formula; space group; case; method; modulus of rigidity [GPa]; Young's modulus [GPa]
ErMn2H6; F-43m, #216; -; r2SCAN; 64; 158
InSn4; P6/mmm, #191; -; r2SCAN; 20; 52
Cu2Ga2Se3S; C2, #5; -; r2SCAN; 34; 88
Al9O3N7; R3m, #160; -; r2SCAN; 124; 311
NiSnSe; P213, #198; -; r2SCAN+rVV10; 56; 143
Na3LaN; P4/nmm; -; r2SCAN; 12; 29
NiPtAl2Si2; P-4m2; -; r2SCAN; 68; 179
HfCdZn4; F-43m, #216; NM calculation; r2SCAN; 22.8; 63.4
KSrBiTeO6; Pc, #7; -; r2SCAN; 54.7; 143
Sr2LaCu3O7; Pmmm, #47; -; r2SCAN; 55; 146
Mn2Fe3Co4; I4/mmm; -; r2SCAN; 107; 264
Ca3OsN3; Cmcm, #63; -; r2SCAN; 60; 149
ZnGa2GeN4; I-4; -; r2SCAN; 108; 274
MgCdO2; R-3m, #166; -; r2SCAN; 77; 198
cesium auride; P63/mmc, #194; -; r2SCAN+rVV10; 9; 23
disilicon tritelluride; R-3m, #166; -; r2SCAN+D4; 12; 32
SrAu4Zn; P-6m2; -; r2SCAN; 17; 49
Ra4Ba4PtHf7O24; P-3m1, #164; -; r2SCAN+rVV10; 78; 200
NbW2B3; Cmcm, #63; -; r2SCAN+D4; 215; 532
KMoF7; R3; -; r2SCAN+rVV10; 11; 28
Ni3PdPt2O9; P-3, #147; -; r2SCAN+U; 81; 214
TiTa14V3C9; P3, #143; -; r2SCAN; 145; 367
La4Zn2O; I4/mmm; -; r2SCAN; 22; 60
Rh3GaPb2; P6/mmm, #191; -; r2SCAN; 48; 128
Ni3IrZn4; P4/mmm, #123; -; r2SCAN; 61; 166
trinickel phosphide; P-3c1, #165; -; r2SCAN; 79; 213
CsK2Na3Mo6O12; P-3m1; -; r2SCAN+U; 60; 153
ScTi2Co2Sb3; Pmn21, #31; -; r2SCAN+rVV10; 65; 165
AlSi3O3N3; Amm2, #38; -; r2SCAN; 78.1; 195
sodium metaaluminate; P63/mmc, #194; -; r2SCAN; 99; 244
ZnBeS2; I-42d, #122; -; r2SCAN+rVV10; 50; 127
PaMn2; Fd-3m, #227; -; r2SCAN; 79; 181